DFT results

Compound & Symmetry & System & Method & E$_f$ [eV] \\
\hline
TiCuSi & Pnma & neutral Ti vacancy, Ti-rich & DFT (r2SCAN) & 2.98 \\
monoclinic K$_2$Mn$_2$C$_{12}$O$_{12}$·2H$_2$O & P2$_1$/c, no. 14 & neutral O monovacancy (V$_{\mathrm{O}}$), Wyckoff position 4e at (0.39, 0.17, 0.56), O-rich limit & r2SCAN+rVV10 & 3.44 \\
tetragonal BaCrS$_2$ (barium chromium sulfide) & P4/nmm, no. 129 & neutral S monovacancy (V$_{\mathrm{S}}$), 2a position, fractional coordinates 0.75, 0.25, 0, sulfur-rich environment & DFT (r2SCAN) & 3.77 \\
trigonal Sc$_9$Mg$_3$O$_2$ (scandium magnesium oxide) & P$\bar{3}$m1, no. 164 & neutral O monovacancy (V$_{\mathrm{O}}$), at the O-rich extreme & DFT (r2SCAN) & 6.75 \\
hexagonal Zr$_5$Sn$_3$O (zirconium tin oxide) & P6$_3$/mcm, no. 193 & neutral Zr monovacancy (V$_{\mathrm{Zr}}$), under Zr-rich growth conditions, lattice site 4d (1/3, 2/3, 0) & DFT (r2SCAN) & 1.86 \\
monoclinic Ag$_2$ZnSiO$_4$ & Pc, no. 7 & neutral Zn monovacancy (V$_{\mathrm{Zn}}$), at the Zn-rich extreme & DFT (r2SCAN) & 5.25 \\
hexagonal ordered MoSe$_{1.5}$S$_{0.5}$ & P$\bar{6}$m2, no. 187 & neutral Se monovacancy (V$_{\mathrm{Se}}$), 2g site at (0, 0, 0.31), under Se-rich conditions & r2SCAN+rVV10 & 2.89 \\
rutile NiF$_2$ & P4$_2$/mnm, no. 136 & neutral F monovacancy (V$_{\mathrm{F}}$), at the F-rich extreme & r2SCAN+U & 5.71 \\